Fe2CoNi (P4/mmm, no. 123) was studied in DFT-LDA, where its density of states within about 0.2 eV of the Fermi level equals 1.234 states/eV per atom, its spin polarisation near the Fermi level equals -69.13 % and its largest spin moment on one atom equals 2.506 μB.

InGaNSb (R3m, no. 160) was studied in GGA-PBEsol, where its density of states within about 0.2 eV of the Fermi level equals 0.214 states/eV per atom.

a (0 0 1)-oriented NiAu surface (C2/m, no. 12) (8.6 Å thick layer) was studied in GGA-PBEsol, where its density of states within about 0.2 eV of the Fermi level equals 1.298 states/eV per atom, its spin polarisation near the Fermi level equals -63.83 % and its largest spin moment on one atom equals 0.555 μB.

Within GGA-PBEsol, the (001) surface of PdSi (P4/nmm) (10.1 Å film) (remark: doubtful) is found to have a density of states within about 0.2 eV of the Fermi level of 0.231 states/eV per atom.

Within DFT-LDA, an atomically thin sheet of CuFeCl4 (C2/m, no. 12) (1-layer) is found to have a density of states within about 0.2 eV of the Fermi level of 0.572 states/eV per atom, a spin polarisation near the Fermi level of -84.74 % and a largest spin moment on one atom of 3.571 μB.

Within GGA-PBEsol, the (110) surface of Ni (Fm-3m) (3.7 Å film) is found to have a density of states within about 0.2 eV of the Fermi level of 1.855 states/eV per atom, a spin polarisation near the Fermi level of -82.12 % and a largest spin moment on one atom of 0.792 μB.

Within GGA-PBEsol, a (0 1 0)-oriented HfTiN2 surface (C2/m, no. 12) (4.6 Å thick layer) is found to have a density of states within about 0.2 eV of the Fermi level of 0.624 states/eV per atom.

Within GGA-PBE, a (1 1 0)-oriented TaNbGa6 surface (Cmme, no. 67) (4.6 Å thick layer) is found to have a density of states within about 0.2 eV of the Fermi level of 0.635 states/eV per atom.

Heusler FeCo2Ge was studied in GGA-PBEsol (remark: doubtful), where its density of states within about 0.2 eV of the Fermi level equals 0.827 states/eV per atom and its spin polarisation near the Fermi level equals -53.29 %.

CrGeTe2 (Pnnm, no. 58) was studied in GGA-PBE, where its density of states within about 0.2 eV of the Fermi level equals 0.274 states/eV per atom, its spin polarisation near the Fermi level equals 93.88 % and its largest spin moment on one atom equals 3.662 μB.

A (0001)-oriented film of Zr3Al (~10 Å thick) was studied in optB88-vdW, where its density of states within about 0.2 eV of the Fermi level equals 1.496 states/eV per atom.

Within GGA-PBEsol, CSi3 (P3m1) is found to have a density of states within about 0.2 eV of the Fermi level of 0.256 states/eV per atom and a mean Fermi velocity of 5.772 10⁵ m/s.

a (11-20)-oriented AlCu surface (R-3m, no. 166) (7.0 Å thick layer) was studied in DFT-LDA, where its density of states within about 0.2 eV of the Fermi level equals 0.331 states/eV per atom.

Within WC, a (111)-oriented film of NiTi2 (~10 Å thick) is found to have a density of states within about 0.2 eV of the Fermi level of 1.792 states/eV per atom.

Within DFT-LDA, a (1 0 0)-oriented TiNiGe2 surface (Pmn2_1, no. 31) (3.9 Å thick layer) is found to have a density of states within about 0.2 eV of the Fermi level of 0.646 states/eV per atom.

a (0 0 1)-oriented MnP-type nickel monosilicide surface (14.0 Å thick layer) was studied in GGA-PBEsol, where its density of states within about 0.2 eV of the Fermi level equals 0.407 states/eV per atom.